First-principles data

When Mg4Sn3GeAs8 (P1) is calculated with PBEsol, the effective mass of electrons is 0.06 m_e.
When IrSi2 (Fm-3m) is calculated with HSE06, the enthalpy of formation is -0.60 eV per atom.